DFT results

Calculations on the P42/nmc tetragonal modification of ZrO2 (lattice-matched to the polar phase's (011) plane under +2% biaxial strain, in its own preferred orientation by energy) with DFT-LDA (remark: not checked against measurements) yield a calculated bandgap energy of 4.04 eV.

Calculations on a bilayer of GaSe-type GaInSe2 (Se-Ga-In-Se from the bottom) on ZrSe2 in AbC BaaB stacking (anion positions in capital letters, lowest plane first, strained to remove the lattice mismatch) with HSE06 on r2SCAN+rVV10 geometries (remark: not checked against measurements) yield a calculated bandgap energy of 1.19 eV.

Calculations on a bilayer of SnSSe (S-Sn-Se from the bottom) on ZrS2 in AbC AbC stacking (sites lettered from the bottom, anions in capitals, strained to a common lattice) with optB86b-vdW (remark: not checked against measurements) yield a calculated bandgap energy of 0.69 eV.

Calculations on yttrium-doped wurtzite AlN, 16.7% of cation sites, column-ordered along the c direction (lowest unconstrained ferroelectric switching pathway identified for 48 f.u., Al40Y8N48 supercell, zero external stress) with HSE06 on r2SCAN+rVV10 geometries yield a calculated bandgap energy (at the transition state) of 3.95 eV.

Calculations on monoclinic (P21/c) HfO2 with Ca on 3.12% of the cation sites, compensating vacancies on 1.56% of the O sites and uncompensated vacancies on 3.12% of the O sites (stress-free, one quasi-random Hf31CaO61 cell) with hybrid DFT (HSE06) (remark: not checked against measurements; only r2SCAN+rVV10 found the lowest electronic state) yield a calculated bandgap energy (counting any defect levels) of 1.11 eV.

With HSE06 on r2SCAN+rVV10 geometries, we obtain for (Ca, Si)-codoped w-AlN with Ca on 16.7% and Si on 16.7% of cation sites (film orientation (0001), biaxial strain -3%, one Al32Ca8Si8N48 SQS, switching path: uniform, via layered hexagonal) a calculated bandgap energy (at the transition state) of 2.50 eV.

With HSE06 on r2SCAN+rVV10 geometries, we obtain for P42/nmc Hf0.5Zr0.5O2 containing 6.25 cation% Al, 6.25 cation% Gd and compensating vacancies on 3.12% of O sites (fully relaxed Hf14Zr14Al2Gd2O62 supercell, one special quasi-random structure) (remark: not checked against measurements; the tetragonal cell is distorted, and is tetragonal only on average; 4f levels left out) a calculated bandgap energy (counting any defect levels) of 5.63 eV.

Calculations on polar orthorhombic (Pca21) ZrO2 with Ga on 6.25% of the cation sites and compensating vacancies on 1.56% of the O sites (clamped to the polar phase's (111) plane at -1% biaxial strain, in its own lowest orientation, one quasi-random Zr30Ga2O63 cell) with DFT-LDA (remark: not checked against measurements; the best-oriented polar phase is strongly distorted) yield a calculated bandgap energy (counting any defect levels) of 3.66 eV.

Calculations on SrTiO3 (perovskite, 8 f.u. cell, 2 Ca in place of Sr, 2 Zr in place of Ti) (one quasirandom arrangement, vanishing stress tensor, sp. gr. P1) with DD-PBE0 on r2SCAN+rVV10 geometries (remark: not checked against measurements) yield a calculated bandgap energy of 4.10 eV.

With HSE06 on r2SCAN+rVV10 geometries, we obtain for non-polar orthorhombic HfO2 (space group Pbcn) co-doped with 3.12 cat.% Y and 3.12 cat.% P (fully relaxed Hf30YPO64 supercell, one special quasi-random structure) (remark: not checked against measurements) a calculated bandgap energy (counting any defect levels) of 6.21 eV.

Calculations on a perovskite BaZrO3 supercell of 8 formula units with 2 Ba replaced by Bi and another 1 Ba removed (stress-free P4mm cell, most stable atomic arrangement found) with DD-PBE0 on r2SCAN+rVV10 geometries (remark: not checked against measurements) yield a calculated bandgap energy of 5.31 eV.

Calculations on rock-salt GaN co-doped with 8.33 at.% Be and 8.33 at.% Ge (cation basis) (fully relaxed Ga40Be4Ge4N48 supercell, one special quasi-random structure) with HSE06 on r2SCAN+rVV10 geometries (remark: this method missed its lab check) yield a calculated bandgap energy (counting any defect levels) of 2.07 eV.